Computed values

Compound; System; Method; Remark; F 1s CLS relative to gas-phase ClF3 (F bonded to Cl, averaged over 3 atoms) [eV]; Final-state relaxation contribution to the F 1s core-level binding-energy shift vs. gaseous ClF3 (F bonded to Cl, mean over 3 such atoms) [eV]
a-HfO2 (6.7 OH/nm²); "F atom (in ClF, which has no bond to the surface; bonded to Cl; accepting an H bond from O) of reacted ClF3 (split into ClF (with no bond to the surface) and 2 × F (on Hf)), coverage = 0.84/nm2"; r2SCAN ΔSCF on r2SCAN+rVV10 geometries; "not checked against measurements; one small patch, and a learned potential made the glass; other products may be lower; less sure, as electrons probably drifted into a level that the hole pulls down"; -3.55; -1.73